When Sc8Ru2Sn in Imm2 is calculated with r2SCAN meta-GGA, the abs. cross section per particle volume (small sphere in water, 400–700 nm) is 13 μm²/μm³ and the abs. cross section per particle volume (small sphere in water, 700–1350 nm) is 5.2 μm²/μm³. When ScCu2Si2 in No. 139 is calculated with r2SCAN meta-GGA, the abs. cross section per particle volume (small sphere in water, 400–700 nm) is 15 μm²/μm³ and the abs. cross section per particle volume (small sphere in water, 700–1350 nm) is 6.0 μm²/μm³. We ran r2SCAN meta-GGA on CaY2Al9 in No. 166 and found that its abs. cross section per particle volume (small sphere in water, 400–700 nm) is 11 μm²/μm³ and its abs. cross section per particle volume (small sphere in water, 700–1350 nm) is 3.2 μm²/μm³. When Sr2Pt5Ag5 in No. 47 is calculated with r2SCAN meta-GGA, the abs. cross section per particle volume (small sphere in water, 400–700 nm) is 18 μm²/μm³ and the abs. cross section per particle volume (small sphere in water, 700–1350 nm) is 4.8 μm²/μm³. When SrZr2N3 in No. 71 is calculated with r2SCAN meta-GGA, the abs. cross section per particle volume (small sphere in water, 400–700 nm) is 11 μm²/μm³ and the abs. cross section per particle volume (small sphere in water, 700–1350 nm) is 12 μm²/μm³. When BaAg5Al2 in No. 71 is calculated with r2SCAN meta-GGA, the abs. cross section per particle volume (small sphere in water, 400–700 nm) is 33 μm²/μm³ and the abs. cross section per particle volume (small sphere in water, 700–1350 nm) is 3.1 μm²/μm³. We ran r2SCAN meta-GGA on Pd8Au2Sn in C2/m and found that its abs. cross section per particle volume (small sphere in water, 400–700 nm) is 19 μm²/μm³ and its abs. cross section per particle volume (small sphere in water, 700–1350 nm) is 4.2 μm²/μm³. We ran r2SCAN meta-GGA on Pt4Cu7Au in No. 164 and found that its abs. cross section per particle volume (small sphere in water, 400–700 nm) is 20 μm²/μm³ and its abs. cross section per particle volume (small sphere in water, 700–1350 nm) is 3.2 μm²/μm³. When Zr3TlIn2 in No. 123 is calculated with r2SCAN meta-GGA, the abs. cross section per particle volume (small sphere in water, 400–700 nm) is 13 μm²/μm³ and the abs. cross section per particle volume (small sphere in water, 700–1350 nm) is 6.5 μm²/μm³. We ran r2SCAN+rVV10 on Zn2SnSb2 in No. 108 and found that its abs. cross section per particle volume (small sphere in water, 400–700 nm) is 9.7 μm²/μm³ and its abs. cross section per particle volume (small sphere in water, 700–1350 nm) is 4.0 μm²/μm³. When Dy3Os in Pnma is calculated with r2SCAN meta-GGA, the abs. cross section per particle volume (small sphere in water, 400–700 nm) is 13 μm²/μm³ and the abs. cross section per particle volume (small sphere in water, 700–1350 nm) is 5.7 μm²/μm³. We ran r2SCAN+rVV10 on Ca2In3Bi3 in No. 47 and found that its abs. cross section per particle volume (small sphere in water, 400–700 nm) is 15 μm²/μm³ and its abs. cross section per particle volume (small sphere in water, 700–1350 nm) is 2.5 μm²/μm³. When CrNiIr2 in Pmmm is calculated with r2SCAN meta-GGA, the abs. cross section per particle volume (small sphere in water, 400–700 nm) is 9.0 μm²/μm³ and the abs. cross section per particle volume (small sphere in water, 700–1350 nm) is 2.6 μm²/μm³. We ran r2SCAN meta-GGA on Ni2CuZn in No. 139 and found that its abs. cross section per particle volume (small sphere in water, 400–700 nm) is 19 μm²/μm³ and its abs. cross section per particle volume (small sphere in water, 700–1350 nm) is 5.3 μm²/μm³. We ran r2SCAN meta-GGA on Sr2RhPdSn4 in No. 38 and found that its abs. cross section per particle volume (small sphere in water, 400–700 nm) is 18 μm²/μm³ and its abs. cross section per particle volume (small sphere in water, 700–1350 nm) is 9.3 μm²/μm³. We ran r2SCAN meta-GGA on VMnNi6 in No. 123 and found that its abs. cross section per particle volume (small sphere in water, 400–700 nm) is 9.1 μm²/μm³ and its abs. cross section per particle volume (small sphere in water, 700–1350 nm) is 2.4 μm²/μm³. When Zr2RhZn2In6 in No. 123 is calculated with r2SCAN meta-GGA, the abs. cross section per particle volume (small sphere in water, 400–700 nm) is 12 μm²/μm³ and the abs. cross section per particle volume (small sphere in water, 700–1350 nm) is 5.4 μm²/μm³. When RhPd2PtGa2 in No. 26 is calculated with r2SCAN meta-GGA, the abs. cross section per particle volume (small sphere in water, 400–700 nm) is 17 μm²/μm³ and the abs. cross section per particle volume (small sphere in water, 700–1350 nm) is 4.1 μm²/μm³. When Ti8MnCu3 in No. 123 is calculated with r2SCAN meta-GGA, the abs. cross section per particle volume (small sphere in water, 400–700 nm) is 16 μm²/μm³ and the abs. cross section per particle volume (small sphere in water, 700–1350 nm) is 4.3 μm²/μm³. We ran r2SCAN meta-GGA on full-Heusler YPd2Sn and found that its abs. cross section per particle volume (small sphere in water, 400–700 nm) is 24 μm²/μm³ and its abs. cross section per particle volume (small sphere in water, 700–1350 nm) is 6.1 μm²/μm³. When Ca2Cu6As5 in No. 139 is calculated with r2SCAN meta-GGA, the abs. cross section per particle volume (small sphere in water, 400–700 nm) is 14 μm²/μm³ and the abs. cross section per particle volume (small sphere in water, 700–1350 nm) is 7.3 μm²/μm³. When Y2RuGaC in P4/mmm is calculated with r2SCAN meta-GGA, the abs. cross section per particle volume (small sphere in water, 400–700 nm) is 14 μm²/μm³ and the abs. cross section per particle volume (small sphere in water, 700–1350 nm) is 6.4 μm²/μm³. When MgRu2Si in No. 225 is calculated with r2SCAN meta-GGA, the abs. cross section per particle volume (small sphere in water, 400–700 nm) is 24 μm²/μm³ and the abs. cross section per particle volume (small sphere in water, 700–1350 nm) is 3.8 μm²/μm³. We ran r2SCAN meta-GGA on ZrCuAs2 in No. 139 and found that its abs. cross section per particle volume (small sphere in water, 400–700 nm) is 14 μm²/μm³ and its abs. cross section per particle volume (small sphere in water, 700–1350 nm) is 4.7 μm²/μm³.